Tl8Si3Te3Se7 (P1) | r2SCAN+rVV10 | density: 6.71 g/cm³ | energy above competing phases: 53 meV/atom | cohesive energy: 3.26 eV/atom
SrAl6 (Cmmm) | DFT-PBEsol | density: 2.91 g/cm³ | states at Fermi level: 0.45 per eV per atom
BaBe2As2 (I4/mmm), NM calculation | DFT-PBE | density: 5.10 g/cm³ | cohesive energy: 3.68 eV/atom
YZrSi2 (P21/m) | DFT-r2SCAN | density: 5.02 g/cm³ | cohesive energy: 5.67 eV/atom | states at Fermi level: 0.365 per eV per atom
Pb3TiO6 (R3) | rev-vdW-DF2 | density: 9.12 g/cm³
ZrGaSi (Cmcm), NM calculation | DFT-r2SCAN | density: 6.00 g/cm³ | cohesive energy: 5.02 eV/atom | states at Fermi level: 0.405 per eV per atom
Zr2Ru3Sb2 (R3m), NM calculation | r2SCAN+rVV10 | density: 9.50 g/cm³ | cohesive energy: 6.08 eV/atom
Ti3ZnC (Pm-3m) | DFT-r2SCAN | density: 5.14 g/cm³ | energy above competing phases: 7 meV/atom | cohesive energy: 5.19 eV/atom | states at Fermi level: 0.59 per eV per atom
Rb7Al3O8 (I-4m2) | DFT-r2SCAN | density: 3.51 g/cm³ | energy above competing phases: 311 meV/atom | cohesive energy: 4.10 eV/atom
Cs3CdBr4Cl (I4/mcm) | r2SCAN+rVV10 | density: 4.21 g/cm³ | energy above competing phases: 32 meV/atom | cohesive energy: 3.00 eV/atom
Cs2Pt2Sn (Immm) | DFT-PBE | density: 7.58 g/cm³ | energy above competing phases: 53 meV/atom | cohesive energy: 3.34 eV/atom | states at Fermi level: 0.57 per eV per atom
ThOS (P4/nmm) | r2SCAN+rVV10 | density: 8.76 g/cm³ | energy above competing phases: -120 meV/atom | cohesive energy: 7.50 eV/atom [observed: density 8.78 g/cm³ (tetragonal)]
BaAu2Ge2 (I4/mmm) | DFT-PBE | density: 9.57 g/cm³ | energy above competing phases: 8 meV/atom | cohesive energy: 3.60 eV/atom | states at Fermi level: 0.38 per eV per atom
Pd2Pb2Ge (Pnnm) | r2SCAN+rVV10 | density: 11.05 g/cm³ | energy above competing phases: 29 meV/atom | cohesive energy: 4.13 eV/atom | states at Fermi level: 0.42 per eV per atom
RePt2Au2 (P-3m1) | DFT-r2SCAN | density: 20.14 g/cm³ | energy above competing phases: 92 meV/atom | cohesive energy: 5.16 eV/atom | states at Fermi level: 0.98 per eV per atom
HfNi6Sb (Fm-3m) | DFT-r2SCAN | density: 10.80 g/cm³ | energy above competing phases: 77 meV/atom | cohesive energy: 4.84 eV/atom | states at Fermi level: 0.62 per eV per atom